Computed values

Compound; Space group; Theory; Electron effective mass [m_e]
Zn3S2Te; I-4m2; r2SCAN; 0.17